Calculated properties

wurtzite aluminium antimonide (No. 186) / PBE+D3(BJ) / calculated energy band gap 1.0 eV [observed: AlSb (sphalerite, F-43m): band gap 1.6 eV (298 K)]
V2HfCN2 (P3m1) / vdW-DF-cx / calculated energy band gap 0.0 eV
Fe3CoMnNi (P4mm), on the lattice of Fe3CoPdNi / GGA-PBEsol / calculated energy band gap 0.0 eV
Sc2GaAlO6 (No. 8), uniaxially strained by +0.75% along [100] / optB88-vdW / calculated energy band gap 2.8 eV
TiSn2Se6 (No. 164) / DFT-LDA / calculated energy band gap 0.0 eV
Pt3NiAl4 (No. 146), (0001) plane strained biaxially by -0.5% / GGA-PBEsol / calculated energy band gap 0.0 eV
K2Ag2SeTe (No. 99) / PBE+D3 / calculated energy band gap 0.7 eV
Hf2Ge3O10 (No. 12) / GGA-PBEsol / calculated energy band gap 1.6 eV